We ran r²SCAN on tetragonal strontium manganese gallium germanide SrMnGa2Ge (P4/mmm, No. 123) and found that its calculated band gap is 0.00 eV.